[r2SCAN+rVV10] ordered Hf0.5Ti0.5SeTe in P3m1, no. 156, (0001) biaxial strain, ε = -2% (remark: without LO-TO splitting): top optical phonon = 298 cm⁻¹
[SevenNet-l3i5+D3(BJ) (machine-learned potential)] Mg3O5Sr2 in Immm, no. 71, +1.6% axial strain along [001] at fixed cross-section (remark: without LO-TO splitting): top optical phonon = 558 cm⁻¹